At the HSE06 level, TlIn4IBr4 (Imm2) shows an energy relative to the composition-weighted average of TlIn4I5 and TlIn4Br5 in their Immm forms of 3.908 meV per atom.